Computed values

1. cesium cadmium plutonium bromide (Cs3Cd2PuBr9) in P-3m1, no. 164: r2SCAN+rVV10 formation energy -1.6 eV/atom
2. intermetallic ScZrRuZn in P4mm, no. 99: r²SCAN electrons per atom (filled shells, Zn 3d) 9.9, band centre from the Fermi level (filled shells, Zn 3d) -7.19 eV
3. Ti6Nb2Mo in P-3m1: r²SCAN nearest neighbours (Ti–Mo) 2.76 Å, nearest neighbours (Ti–Ti) 2.77 Å, nearest neighbours (Nb–Nb) 2.80 Å
4. Ca2Mg2Bi3 in C2/m: r2SCAN+rVV10 electron mass (at 9° from [101]) 0.14 m_e, electron mass (along b) 0.23 m_e, electron mass (at 10° from [10−1]) 0.45 m_e
5. barium ytterbium indium sulfide (Ba3YbInS6) in R-3c, no. 167: r2SCAN+rVV10 nearest neighbours (In–S) 2.62 Å, nearest neighbours (Yb–S) 2.75 Å, nearest neighbours (Ba–S) 3.16 Å
6. CuC10N2H6I4Cl2 in P-1, no. 2: r2SCAN+rVV10 electron density of states mass 4.5 m_e, effective density of conduction states at 300 K 2.4e+20 per cm³, distance to the next conduction band of its spin 1.57 eV, distance to the conduction bottom of the other spin 1.64 eV, hole mass 8.3 m_e, hole density of states mass 7.0 m_e
7. Ba2Au3In4Sb in P-4m2: r²SCAN quadrupole coupling size (Sb) 240 MHz, highest NQR line (Sb) 71.9 MHz
8. calcium palladium arsenide (CaPd2As2) in P4/mmm, no. 123: r²SCAN wavelength (dip in reflectance) 460 nm, reflectance (dip in reflectance) 31 %
9. Sr2Au3Ga4Al in P-4m2: r²SCAN interband ε2 (3 eV) 8.7, interband ε2 (5 eV) 5.6
10. intermetallic CaHfPt in P4/nmm, no. 129: r²SCAN bulk modulus 74 GPa
11. cesium octahydrotriborate in Cmcm, no. 63: r²SCAN energy above hull 41 meV/atom, cohesive energy 3.44 eV/atom, density 2.06 g/cm³
12. MgInGaO4 in R3m: r2SCAN shifted to the HSE06 gap refractive index at long wavelengths 1.85, electronic permittivity 3.44, refractive index at 589 nm 1.89, birefringence at long wavelengths 0.030, birefringence at 589 nm 0.028, Abbe number 33